{"formula": "first intermediate in the aqueous cleavage of the B-O bond of B(OH)2-OSi(OH)3 (a cluster model of borosilicate glass) by water", "case": "4 further explicit waters, in pure water, associative path; at this point: adduct", "xc": "B3LYP-D4/C-PCM", "boron–oxygen separation along the bond to the leaving group [Å]": 1.432}